Calculated properties

crystal; symmetry; system; theory; remark; result
GaP; I-4m2; -; PBEsol; -; "electronic density of states near the Fermi level (within about 0.2 eV) 0.337 states/eV per atom; average vF 11.84 10⁵ m/s"
FeCo3; P4/mmm; -; SCAN; -; mean atomic volume 10.9 Å³ per atom
CdZnO2; Cm; +2.25% shear strain between [010] and [100]; PBE+D3(BJ); doubtful: the gap is so narrow that the bands may be crossed or inverted; calculated energy band gap 0.08 eV
W2Mo2Se3Te5; P3m1; -0.8% biaxial strain parallel to (0001); GLLB-SC; -; mh* (harmonic average over directions) 0.727 m_e
BiSbTe3; Pmc21; +1.6% biaxial strain parallel to (001); HSE06@PBE; -; calculated energy band gap 0.75 eV
α-MoSi2; -; under uniaxial strain of +1.6% in the [110] direction; PET-OMAD-S (machine-learned potential); -; "strain energy 3.937 meV/atom; longitudinal stress in uniaxial tension (+) or compression (−) 5.891 GPa"
GeSi5; Pm; [010], [001] shear strain component = +2.4%; GFN1-xTB (tight binding); -; "strain energy 1.606 meV/atom; shear stress component 0.955 GPa"
GaBN2; P3m1; +1.6% biaxial strain in (0001), no Poisson relaxation; MACE-MPA-0 (machine-learned potential); -; "strain energy 6.827 meV/atom; mean in-plane stress σ∥ (positive = tensile) 7.638 GPa"
ScAlO3; R32; +2% biaxial strain in the (0001) plane; PBE; -; calculated smallest direct gap 3.994 eV
TiCo6Ge6; P6/mmm; -3.6% biaxial strain parallel to (11-20); CHGNet 0.3.0 (machine-learned potential); -; "strain energy 21.21 meV/atom; mean in-plane stress σ∥ (positive = tensile) -8.389 GPa"
AgCu; P4/mmm; -; r2SCAN; -; calculated energy band gap 0.00 eV
KLiNb2Se4; P-3m1; -; SevenNet-0 (machine-learned potential); -; "C44 22.18 GPa; Hill-averaged Poisson ratio 0.312; polycrystalline longitudinal sound velocity 4.309 km/s; aggregate shear-wave velocity VS 2.251 km/s; elastic Debye temperature θD 272.3 K"